{"compound": "Nb7Au", "space_group": "P4/mmm", "method": "optB88-vdW", "remark": "doubtful: the average over energy may be far from the value at the Fermi level itself, and can even change the other way", "density of states within about 0.2 eV of the Fermi energy [states/eV per atom]": 0.937}
{"compound": "TiV2Ru", "space_group": "F-43m", "method": "DFT (r2SCAN)", "density of states within about 0.2 eV of the Fermi energy [states/eV per atom]": 1.143, "Fermi velocity averaged over the Fermi surface [10⁵ m/s]": 3.767}
{"compound": "Pd2AuIn", "space_group": "P4/mmm", "method": "DFT-LDA", "density of states within about 0.2 eV of the Fermi energy [states/eV per atom]": 0.179}
{"compound": "SrLa2", "space_group": "I4/mmm", "method": "WC", "density of states within about 0.2 eV of the Fermi energy [states/eV per atom]": 1.069, "Fermi velocity averaged over the Fermi surface [10⁵ m/s]": 3.057, "ħω_p (directional average) [eV]": 2.965, "ħω_p,ab [eV]": 3.384, "intraband plasma frequency ωp (E ∥ c) [eV]": 1.864, "directionally averaged resistivity–mean free path product [10⁻¹⁶ Ω m²]": 20.04}
{"compound": "BaAuSn", "space_group": "P63/mmc", "system": "+0.75% biaxial strain in the (11-20) plane", "method": "r²SCAN+SOC", "density of states within about 0.2 eV of the Fermi energy [states/eV per atom]": 0.936, "E_strain [meV/atom]": 0.593, "average in-plane stress (tensile positive) [GPa]": 0.412}
{"compound": "YHfNb2Ge2", "space_group": "P4mm", "method": "LDA (VWN)", "density of states within about 0.2 eV of the Fermi energy [states/eV per atom]": 0.742}
{"compound": "Mn8CN", "space_group": "Fm-3m", "method": "OFR2", "density of states within about 0.2 eV of the Fermi energy [states/eV per atom]": 1.039, "electron spin polarization in an energy window around EF [%]": 37.86, "maximum spin magnetic moment on a single atom [μB]": 3.506}
{"compound": "SrAl2SnSi", "space_group": "I4mm", "method": "hybrid DFT (HSE06)", "remark": "doubtful: it relaxed to a cell whose proportions differ from the given one's by over 8%", "density of states within about 0.2 eV of the Fermi energy [states/eV per atom]": 0.205}
{"compound": "NiGe", "space_group": "P2_13", "method": "hybrid DFT (HSE06)", "remark": "doubtful: the average over energy may be far from the value at the Fermi level itself, and can even change the other way", "density of states within about 0.2 eV of the Fermi energy [states/eV per atom]": 0.226}
{"compound": "ZrRh2Zn", "space_group": "Fm-3m", "system": "cell parameters taken from TiRh2Zn", "method": "rev-vdW-DF2", "density of states within about 0.2 eV of the Fermi energy [states/eV per atom]": 0.203, "Fermi velocity averaged over the Fermi surface [10⁵ m/s]": 5.216}
{"compound": "HfZr2NbN4", "space_group": "P3m1", "method": "r²SCAN+SOC", "density of states within about 0.2 eV of the Fermi energy [states/eV per atom]": 0.361}
{"compound": "Hf2TiVN", "space_group": "P4/mmm", "method": "MS-PBEl", "density of states within about 0.2 eV of the Fermi energy [states/eV per atom]": 0.796}
{"compound": "Ti2NbPt", "space_group": "Fm-3m", "method": "optB86b-vdW", "density of states within about 0.2 eV of the Fermi energy [states/eV per atom]": 1.010, "Fermi velocity averaged over the Fermi surface [10⁵ m/s]": 2.867}
{"compound": "Ti2NbAl3", "space_group": "Cmmm", "method": "r²SCAN+SOC", "density of states within about 0.2 eV of the Fermi energy [states/eV per atom]": 0.613}
{"compound": "rhombohedral BaBiO3", "system": "uniaxial ε_[0001] = +1.6%, ε⊥ = 0", "method": "rMS-RPBEl", "density of states within about 0.2 eV of the Fermi energy [states/eV per atom]": 0.089, "E_strain [meV/atom]": 1.724, "uniaxial stress (tension positive) [GPa]": 2.365}
{"compound": "Mo2N", "space_group": "R-3m", "method": "DFT (r2SCAN)", "density of states within about 0.2 eV of the Fermi energy [states/eV per atom]": 0.537, "Fermi velocity averaged over the Fermi surface [10⁵ m/s]": 4.052}